Computed values

r²SCAN+rVV10 with HSE06 band edges predicts that ilmenite-type CaSnO3 (0001) covered by AgBr (100), lattice match 2 has a valence-band offset (AgBr minus CaSnO3) of 1.52 eV and a conduction-band offset (AgBr minus CaSnO3) of -1.34 eV.
r²SCAN+rVV10 gives cubic CdSe (110) grown on hexagonal MoS2 (0001), lattice match 2 an interface separation energy of 0.226 J/m^2, a minimum interfacial distance of 3.23 angstrom and an interface dipole of 0.00777 eV.
r²SCAN+rVV10 predicts that Sn (101) grown on Na2Te (111) (remark: this method failed a lab check: work of separation) has an interface separation energy of 0.400 J/m^2.
r²SCAN+rVV10 gives c-BN (110) grown on Cd2GeAs4 (001) an interface separation energy of 0.392 J/m^2, a minimum interfacial distance of 2.28 angstrom and an interface dipole of 0.917 eV.
r²SCAN with HSE06 band edges predicts that a Hf3Si gate electrode on ZrO2 (remark: a learned potential made the glass; doubtful) has a p-type barrier height of 4.21 eV.
r²SCAN+rVV10 predicts that I4/mmm BaO2(001) on P-3m1 SrMg2N2(0001), fit 3 has an interface separation energy of 0.886 J/m^2, a minimum interfacial distance of 1.62 angstrom and an interface dipole of -0.169 eV.
r²SCAN+rVV10 gives Ta2GaC (0001) grown on SrAs (10-10) a minimum interfacial distance of 2.67 angstrom and an interface dipole of 2.36 eV.
HSE06+SOC predicts that the Al0.625Ga0.375As0.3125Sb0.6875/In0.625Al0.25Ga0.125As heterojunction on a (001) InP substrate has a conduction-band offset (In0.625Al0.25Ga0.125As minus Al0.625Ga0.375As0.3125Sb0.6875) of -0.805 eV, a valence-band offset (Al0.625Ga0.375As0.3125Sb0.6875 minus In0.625Al0.25Ga0.125As) of 0.450 eV, a theoretical bandgap of Al0.625Ga0.375As0.3125Sb0.6875 of 1.28 eV and a theoretical bandgap of In0.625Al0.25Ga0.125As of 0.924 eV.
r²SCAN+rVV10 with HSE06 band edges predicts that Pnma MoO3(100) on P-62m CaP(10-10) has a valence-band offset (MoO3 minus CaP) of -2.69 eV and a conduction-band offset (MoO3 minus CaP) of -0.509 eV.
r2SCAN gives Ni2Mn (space group I41/amd) (metal: Zn, role: anode) a V_avg (vs. Zn, lower cutoff 0.05 V) of 0.07 V, a gravimetric Zn capacity (0.05 V lower cut-off) of 3733 mAh/g and a ΔV/V (Zn half-cell, discharged to 0.05 V) of 477 %.
r2SCAN gives a film of NiSi2 on Ge (001) an interfacial energy σ of 0.885 J/m^2.
r2SCAN predicts that an Al3W gate electrode on SiO2 (remark: a learned potential made the glass) has an effective work function of the metal on the dielectric of 4.00 eV, a metal work function after separation from the dielectric of 4.24 eV and an unrelaxed work of separation of 0.612 J/m^2.
HSE06+SOC predicts that the ZnSe/Ge heterojunction on a (110) Ge substrate (remark: this method failed a lab check: barrier for electrons) has a conduction-band offset (Ge minus ZnSe) of -0.0480 eV. Experiment gives the interface of Ge with ZnSe a conduction band offset of 0.51 eV (in size, average value, amorphous and crystalline Ge, photoemission).
r²SCAN+rVV10 gives InF3 (10-14) grown on InBO3 (10-14) an interface separation energy of 2.20 J/m^2, a minimum interfacial distance of 2.10 angstrom and an interface dipole of 1.86 eV.
r²SCAN+rVV10 with HSE06 band edges predicts that an YOI/PtSe2 heterobilayer (remark: this method failed a lab check: barrier for holes) has a valence-band offset (PtSe2 minus YOI) of 1.06 eV.
r²SCAN+rVV10 with HSE06 band edges gives ZrGe (110) on CdP2 (100) (remark: this method failed a lab check: a barrier's change between two metals on one substrate) an n-type barrier height of 1.15 eV and a p-type barrier height of 0.971 eV.
r²SCAN+rVV10 predicts that Fm-3m HoTe(100) on Im-3m W(100), fit 3 has an interface separation energy of 3.34 J/m^2, a minimum interfacial distance of 2.88 angstrom and a contact potential difference of -1.53 eV.
r²SCAN+rVV10 predicts that PtP2 (100) grown on SrTiO3 (110), lattice match 3 has an interface separation energy of 1.13 J/m^2, a minimum interfacial distance of 1.63 angstrom and an interface dipole of 1.50 eV.
r²SCAN+rVV10 with HSE06 band edges predicts that ZnSe (110) covered by SiC2N4 (110) has a valence-band offset (SiC2N4 minus ZnSe) of -0.811 eV and a conduction-band offset (SiC2N4 minus ZnSe) of 2.41 eV.
r²SCAN+rVV10 predicts that Pm-3m VTc(100) on Fm-3m YP(100) has an interface separation energy of 2.81 J/m^2, a minimum interfacial distance of 2.41 angstrom and a contact potential difference of -0.0411 eV.
HSE06+SOC gives Si0.6875Ge0.3125/Si0.15625Ge0.84375 on Si0.5Ge0.5(001) a conduction-band offset (Si0.15625Ge0.84375 minus Si0.6875Ge0.3125) of 0.373 eV, a valence-band offset (Si0.6875Ge0.3125 minus Si0.15625Ge0.84375) of -0.471 eV, a theoretical bandgap of Si0.6875Ge0.3125 of 0.893 eV and a theoretical bandgap of Si0.15625Ge0.84375 of 0.794 eV.
r²SCAN+rVV10 predicts that PbS (100) grown on MoO3 (100) has an interface separation energy of 0.364 J/m^2, a minimum interfacial distance of 2.74 angstrom and an interface dipole of -2.03 eV.
r²SCAN+rVV10 gives Tb (0001) grown on AlN (10-10), lattice match 3 a minimum interfacial distance of 2.44 angstrom and an interface dipole of -0.0990 eV.
r2SCAN gives the AlLa3Ge (031) surface (space group Pmc21) a surface energy of 0.9 J/m^2.
r²SCAN+rVV10 gives P42/mnm MoO2(001) on P21/c La2SiO5(10-1) a minimum interfacial distance of 2.10 angstrom and an interface dipole of 0.537 eV.
r²SCAN+rVV10 with HSE06 band edges predicts that MgMoN2 (0001) covered by AlPO4 (0001) has a valence-band offset (AlPO4 minus MgMoN2) of -5.87 eV and a conduction-band offset (AlPO4 minus MgMoN2) of 0.695 eV.
r²SCAN+rVV10 with HSE06 band edges gives monolayer HfSe2 on Pd(111) (remark: this method failed a lab check: a barrier's change between two contacts, against spectra) an n-type barrier height of 0.402 eV and a p-type barrier height of 0.734 eV.
r²SCAN+rVV10 gives Sn2Ba3S7 (space group P21/c) a modulus of rigidity (G) of 16 GPa and a Young's modulus E of 41 GPa.
r²SCAN+rVV10 with HSE06 band edges predicts that R-3m Tl2O(0001) on R-3m NaErS2(0001) (remark: 4f levels left out) has a valence-band offset (Tl2O minus NaErS2) of -0.724 eV and a conduction-band offset (Tl2O minus NaErS2) of -2.90 eV.
r²SCAN+rVV10 with HSE06 band edges predicts that RbGeI3 (110) covered by tetragonal BaTiO3 (110) has a valence-band offset (BaTiO3 minus RbGeI3) of -2.01 eV and a conduction-band offset (BaTiO3 minus RbGeI3) of 0.919 eV.
r²SCAN+rVV10 with HSE06 band edges predicts that the interface between Cu (001) and CaMoO4 (001) (scheelite type) has an n-type barrier height of 0.551 eV.
r²SCAN+rVV10 gives P63/mmc NbSe2(0001) on C2/m ZnV2O6(201) (remark: this method failed a lab check: work of separation) an interface separation energy of 0.260 J/m^2.